Calculated properties

When GeH4 on the 0.25 ML fcc-O (2×2) precovered Ir(111) surface (coverage 0.98 per nm², reacted: split into GeH2 (on Ir) and 2 × H (on Ir), 2 Ge-H bonds opened) is calculated with rev-vdW-DF2 (remark: not checked against measurements; other products may be lower), the reactive adsorption energy from the gas (negative if exothermic) is -2.24 eV. When an O atom (bonded to 3 In and 1 Ga; 2.82 Å from the defect) at an O vacancy holding one H (charge +1; as H on metal; the missing O was bonded to 3 In and 1 Ga; nearest metals In at 2.0 Å, In at 2.2 Å, In at 2.3 Å, Ga at 2.9 Å and In at 3.7 Å) in amorphous indium-gallium oxide (3:1 In:Ga) is calculated with DFT-r2SCAN (remark: such values missed their lab check; a learned potential made the glass), the quadrupole coupling C_Q of ¹⁷O is 2.87 MHz and the field-gradient asymmetry η is 0.47. We ran HSE06 on r2SCAN geometries on an In atom (bonded to 5 O at 2.07 to 2.25 Å) in amorphous indium-zinc oxide (1:1 In:Zn) (defect-free, quenched sample 4) (remark: such values missed their lab check, which had only other elements; a learned potential made the glass) and found that its quadrupole coupling C_Q of ¹¹⁵In is 191 MHz. We ran DFT-r2SCAN on heavily doped InGaZnO4 (R3m) in which 1.4×10²¹ cerium atoms per cm³ replace 11.1% of the gallium atoms (crystal with Ga and Zn in separate layers, periodic array of neutral dopants, at the undoped r2SCAN lattice, no spin-orbit coupling) (remark: not checked against measurements; dopant states pin the Fermi level, so the carrier count is an estimate) and found that its mean energy of the second-lowest majority-spin Ce f level in the conduction band (above the valence band edge) is 3.44 eV, its bottom of the second-lowest majority-spin Ce f level in the conduction band (above the valence band edge) is 3.28 eV, its top of the second-lowest majority-spin Ce f level in the conduction band (above the valence band edge) is 3.76 eV, its filling of the second-lowest majority-spin Ce f level in the conduction band is 0.0 % and its share on Ce of the second-lowest majority-spin Ce f level in the conduction band is 93 %. We ran harmonic transition-state theory on RPBE//rev-vdW-DF2 on the reaction Ru(chd)(CO)3* + O* → Ru(CO)3* + cyclo[CH(O)CH2CH2CHCHCH]* on Ru(0001) (chd: 1,3-cyclohexadiene) (remark: only an estimate, as no saddle converged) and found that its log10 of the forward rate constant in s⁻¹ (200 °C, per site at unit coverages) is -9.5, its log10 of the forward rate constant in s⁻¹ (300 °C, per site at unit coverages) is -5.1, its log10 of the forward rate constant in s⁻¹ (400 °C, per site at unit coverages) is -2.1 and its log10 of the backward rate constant in s⁻¹ (300 °C, per site at unit coverages) is -2.7. When hydrogen in an interstitial position in rhodium [Fm-3m, No. 225] (most stable site, H next to 6 Rh, H taken from H2 gas) is calculated with PBEsol on rescaled r2SCAN geometries, the solution energy (without zero-point energy) is 0.07 eV and the solution energy (with zero-point energy from r2SCAN) is 0.06 eV. When the reaction Nb(cyclo[CCHCHCHCH])(Cp)* → Nb(Cp)* + cyclo[CCHCHCHCH]* on Si-terminated NbSi2(10-12) is calculated with RPBE//rev-vdW-DF2 (remark: this method puts whole depositions too far uphill; the surface itself rearranges), the reaction energy (each species adsorbed separately) is -0.84 eV. We ran ωB97M-V//ωB97X-D3(BJ) on gaseous Mo(NtBu)Cl2 (name: (tert-butylimido)dichloromolybdenum) and found that its Mo 4d share of the orbital emptied by vertical ionization is 71 %, its Cl 3p share of the orbital emptied by vertical ionization is 26 % and its root-mean-square radius of the orbital emptied by vertical ionization is 1.6 Å. We ran ωB97M-V//r2SCAN+rVV10 on the etch step CHF3(g) → CHF2 (on 1 O) + F (on 1 Ga) (CHF3 breaking its C-F bond) on adsorbate-free amorphous InGaZnO4 (1.16 nm² cell) (remark: not checked against measurements; a lower path may exist; one patch of a glass that a learned potential made) and found that its activation barrier (from the adsorbed state) is 2.15 eV, its transition-state energy (relative to the separated reactants) is 1.41 eV and its reverse barrier is 3.38 eV. When the reaction O-ZnEt* + O3 → O-Zn(CH2CH2-OOOH)* (oxidant's insertion; following O-H* + ZnEt2 → O-ZnEt* + C2H6; the grafted Zn is bonded to one O and one OH of the surface) on hydroxylated wurtzite ZnO(0001), with 5.6 bridging OH per nm² (1.08 nm² cell) is calculated with RPBE//r2SCAN+rVV10 (remark: not checked against measurements; an electron probably moves on adsorption; its electronic state is in doubt; the polar slab has an unscreened field; the surface has already gained unpaired spins), the adsorption energy before reaction (negative if bound) is -0.54 eV. We ran r2SCAN with a full core hole on an O atom (neighbours Ga at 1.84 Å (which has 4 O), Ga at 1.95 Å (5 O), Ga at 1.99 Å (6 O)) in amorphous Ga2O3 (defect-free, quenched sample 1, 1 eV broadening, energy scale calibrated to ZnO's measured peak) (remark: such values missed their lab check; a learned potential made the glass) and found that its onset of the O K-edge absorption (where the cross-section reaches 0.25 Mb) is 532.88 eV, its centroid of the O K-edge absorption (over 528 to 548 eV) is 538.86 eV, its peak energy of the O K-edge absorption (1st of 2 peaks) is 534.4 eV and its peak energy of the O K-edge absorption (2nd of 2 peaks) is 539.4 eV. We ran HSE06//r2SCAN+rVV10 on a single W adatom on monolayer h-BN (remark: the same calculation in r2SCAN+rVV10 missed its lab check on barriers) and found that its hopping diffusion barrier in the easiest direction is 0.005 eV. We ran PBEsol + defect scattering theory on In on Co's site in CoSi2 [Fm-3m] (remark: not checked against measurements) and found that its residual resistivity in the dilute limit is 4.55 μΩ cm per at.%. We ran r2SCAN on r2SCAN+rVV10 geometries on V_O at the 180° (010) domain wall in orthorhombic Pca2_1 HfO2 (with the tetragonal pattern reversed and the polar layers in register, which is locally Pbca, charge +1, defect at (0.25, 0.75, 0.25) of the non-polar parent's cell, 3-fold O site, one defect per 53 Å² of wall, wall moving with oxygen crossing the cation plane) (remark: not checked against measurements; uncorrected for its images' field, which can attract the wall) and found that its barrier for the wall to step through the defect (easier direction) is 0.821 eV, its barrier for the wall to step through the defect (harder direction) is 0.917 eV, its highest overall climb for the wall to pass the defect (easier direction) is 1.012 eV and its highest overall climb for the wall to pass the defect (harder direction) is 1.013 eV. When an indium–phosphorus divacancy in cubic indium phosphide [F-43m, No. 216] (in its lowest form at each charge) is calculated with DFT-r2SCAN, the transition level above valence band (+1/0) is 0.09 eV, the pressure coefficient of the transition level's height above the valence band (+1/0) is -36 meV/GPa and the pressure coefficient of the transition level's depth below the conduction band (+1/0) is 121 meV/GPa. We ran DFT-r2SCAN on an O atom (bonded to 3 Ga; 3.98 Å from the defect) at interstitial H (charge -1; as H on metal; nearest metals Ga at 1.7 Å, Ga at 1.8 Å, Ga at 2.3 Å, Ga at 2.8 Å and In at 3.3 Å) in amorphous In-Ga oxide (In:Ga = 1:5) (remark: such values missed their lab check; a learned potential made the glass; usually not the lowest form at this charge) and found that its quadrupole coupling C_Q of ¹⁷O is 5.46 MHz and its field-gradient asymmetry η is 0.59. When a free-standing (100) film of 4 cation layers cut from non-polar orthorhombic (Pbcn) ZrO2 (indexed on a 5.0 × 5.6 × 5.2 Å cell, bare) is calculated with HSE06 on r2SCAN+rVV10 geometries (remark: not checked against measurements), the energy of the crystal that it was cut from relative to the bulk monoclinic (P21/c) phase is 112.1 meV per cation. We ran ωB97M-V/SMD//B3LYP-D4 on the formation of H2O and Si(OH)(SiH3)(SnH3)(OSiH3) from H2O2 and Si(OH)(SiH3)2(SnH3) in aqueous solution (undissociated molecules at 1 mol/L in pure water, no explicit solvent) (remark: checked against only a few measurements) and found that its Gibbs energy of reaction at 25 °C is -515.0 kJ/mol and its electronic energy of reaction is -532.0 kJ/mol. We ran ωB97M-V//ωB97X-D3(BJ) on the gas-phase dissociation Ni(CO)3(NMe3) → Ni(CO)2(NMe3) + CO (remark: not checked against measurements) and found that its bond dissociation energy at 0 K is 0.98 eV. When CH3C(ads) on CoAl(110) with Al/Co termination is calculated with RPBE//rev-vdW-DF2 (remark: the same calculation in rev-vdW-DF2 missed its lab check), the formation energy (against CH4(g) and H2(g)) is 1.81 eV. We ran rev-vdW-DF2 on solid Li2(diglyme)(hfac)2(H2O) (molecular crystal, space group P-1, 2 formula units per primitive cell, an ordered model of a disordered crystal) and found that its density is 1.620 g/cm³. We ran ωB97M-V//ωB97X-D3(BJ) on gaseous TiCl4(CO) (name: carbonyltetrachlorotitanium) and found that its Cl 3p share of the orbital emptied by vertical ionization is 98 % and its root-mean-square radius of the orbital emptied by vertical ionization is 2.1 Å. We ran harmonic transition-state theory on optB88-vdW//rev-vdW-DF2 on the decomposition of surface-bound CH to surface-bound carbon and hydrogen atoms on cobalt/silicon-terminated CoSi(100) (remark: the same calculation in rev-vdW-DF2 missed its lab check on barriers; the surface itself rearranges) and found that its log10 of the backward rate constant in s⁻¹ (300 °C, per site at unit coverages) is 6.7. When one He atom in amorphous SiO2 of low density (at one cell's bottleneck, centred 3.31 Å from the nearest atom of the undisturbed glass, closest contact He to O 3.30 Å) is calculated with rev-vdW-DF2 on r2SCAN+rVV10 geometries (remark: not checked against measurements; the glass is a bond-switching model; the top is approximate, as no saddle converged), the barrier to permeation (highest point of the easiest path through the glass, relative to the free gas) is -0.03 eV and the barrier to diffusion (highest point of the easiest path through the glass, relative to the lowest site) is 0.02 eV.